Computed values

With PBE, we obtain for the (110) facet of CsCl-type caesium auride (thickness t = 12.4 Å) an electron affinity of 2.31 eV. Experimentally, CsAu (Pm-3m) has an electron affinity of 1.4 eV.

Calculations on the (010) surface of ZrS2 (P21/c) (9.5 Å film) with PBE (remark: doubtful: it includes the strain energy of another functional's geometry) yield a γ_surf of 0.92 J/m2.

With LDA (VWN), we obtain for SnPtS2Se2 (P2/m) a calculated Eg^dir of 0.472 eV.

With r²SCAN, we obtain for a neutral vacancy on the N sublattice (next to 2 La and 4 Sc) in lanthanum scandium nitride LaSc3N4 (Cmmm) (32-site supercell) a total magnetization of the cell of 1.027 μ_B and a largest on-site spin moment of 0.037 μ_B.